The reaction Mo(CO)6 → Mo(CO)5* + CO* at a full inhibitor layer of butylphosphonic acid (bound by BuPO3H2 → PC4H10O3* + ½ H2; 5.4 per nm²), less one molecule per cell, on bare W(110) (1.48 nm² cell, gas at 10 Pa) was studied in transition-state theory on r²SCAN+rVV10 (remark: not checked against measurements; a higher saddle may lie on the way; from a constrained structure, not a true saddle; the inhibitors move aside, over an unknown barrier; the reference layer relaxed to a lower form; with estimated vibrations), where its log10 A (s⁻¹), reaction from the adsorbed state, 250 °C equals 10.0 and its common logarithm of the forward reaction rate coefficient (per second, from the adsorbed state) at 250 °C equals -11.4.

Within HSE06-D3(BJ)//r²SCAN+rVV10, the reaction [C5H13O2Si]* + HfCl4 → Cl* + [C5H13O2Si]HfCl3* at a full inhibitor layer of trimethoxy(propyl)silane (bound by Si(nPr)(OMe)3 + H* → SiC5H13O2* + CH4O; 2.3 per nm²), less one molecule per cell, on hydroxylated m-ZrO2(-111) slab carrying 4.5 bridging OH per nm² (1.33 nm² cell) (remark: not checked against measurements) is found to have a ΔE‡ relative to the separated reactants of -0.12 eV and a transition-state energy relative to the adsorbed state of 3.43 eV.